Calculated properties

compound, symmetry, system, functional, remark, result
a-HfO₂ slab with 6.7 surface OH per nm², -, "reaction O-H* + HfCp(NMe2)3 → O-Hf(C5H5)(NMe2)2* + HNMe2 (HfCp(NMe2)3 = (cyclopentadienyl)tris(dimethylamido)hafnium) at a full inhibitor layer of trichloro(propyl)silane (bound by Si(nPr)Cl3 + H* → SiC3H7Cl2* + HCl; 2.5 per nm²), 1.19 nm² cell", HSE06-D3(BJ)//r²SCAN+rVV10, not checked against measurements; one patch of a glass that a learned potential made, ΔE_r for non-interacting reactants going to non-interacting products 1.37 eV
MgPd₅P, P4/mmm, -, LAK, not checked against measurements, Fermi surface area (both spin channels included) 17.0 Å⁻²; average Fermi velocity 6.77 ×10⁵ m/s; density of states at the Fermi level 0.249 states/(eV atom)